A neutral Ba monovacancy (VBa) (11-fold site) in Ba<sub>2</sub>SiS<sub>4</sub> (barium orthothiosilicate) [No. 40] (28-site supercell) was studied in rVV10 (remark: doubtful: the moment doesn't fit the electron count, so bands are partly filled on this k-mesh), where its calculated widest gap near the Fermi level equals 2.666 eV and its calculated gap between filled and empty levels equals 0.000 eV.
Nb substituting for As (NbAs) in Ag<sub>3</sub>AsS<sub>4</sub> (silver tetrathioarsenate) [No. 31] (1-in-4 replacement) was studied in DD-r²SCANH, where its calculated widest gap near the Fermi level equals 1.998 eV and its calculated gap between filled and empty levels equals 1.998 eV.